| Formula | Space group | System | Method | Remark | Absolute Seebeck coefficient S(T = 300 K) at doping level N = 1e+18 cm⁻³ [μV/K] | Absolute Seebeck coefficient S(T = 300 K) at doping level N = 1e+19 cm⁻³ [μV/K] | Absolute Seebeck coefficient S(T = 300 K) at doping level N = 1e+20 cm⁻³ [μV/K] | Absolute Seebeck coefficient S(T = 300 K) at doping level N = 1e+21 cm⁻³ [μV/K] |
|---|---|---|---|---|---|---|---|---|
| Ba6HfO8 | Fm-3m | negative charge carriers (e⁻) | r2SCAN + SOC | - | -431 | -239 | -84 | -50 |
| BaSF | C2/m | holes | r2SCAN + SOC | - | 743 | 544 | 346 | 144 |
| ZnAlPS | R3m | negative charge carriers (e⁻) | HSE06 + SOC | - | -468 | -274 | -109 | -31 |
| Ag2Te2O7 | Imma | electrons | r2SCAN + SOC | The undoped crystal's own electrons and holes change the coefficient by 10 μV/K or more up to 10²⁰ per cm³ at 300 K, up to 10²⁰ at 600 K and up to 10²⁰ at 900 K, and the second set's often at heavier doping and lower temperature too. Those values hang on the overlap, and on giving electrons and holes the same relaxation time. r2SCAN can close a real gap. HSE06 gives these bands a gap of 0.65 eV | -67 | -68 | -74 | -18 |
| Sr2Ca(AsO4)2 | R-3m | holes | r2SCAN + SOC | - | 722 | 524 | 328 | 152 |
| C8H10K4O13 | C2 | holes | HSE06 + SOC | The holes are so heavy that they may hop rather than move in bands, which the calculation assumes | 700 | 502 | 304 | 111 |
| GeAs2Te4 | R-3m | negative charge carriers (e⁻) | HSE06 + SOC | - | -445 | -257 | -101 | -62 |
| aragonite-type PrBO3 | - | holes | r2SCAN + SOC | - | 639 | 441 | 246 | 85 |